When Mg2MnP2O8 (P2_1/c) is calculated with r²SCAN+U, the rms displacement along one axis at 0 K (Mg) is 0.051 Å, the rms displacement along one axis at 0 K (Mn) is 0.045 Å, the rms displacement along one axis at 0 K (P) is 0.040 Å and the rms displacement along one axis at 0 K (O) is 0.058 Å.